First-principles data

At the r2SCAN on r2SCAN+rVV10 geometries level, intact adsorbed Al2Cl6 on hydroxylated α-Al₂O₃(0001) slab carrying 15.3 bridging OH groups per square nanometer of surface (coverage 0.73 per nm²) (remark: partly dissociated, with a bond stretched by over 18%) shows a shift of the vacuum level by the adsorbate (relative to the adsorbate-free surface) of 2.72 eV.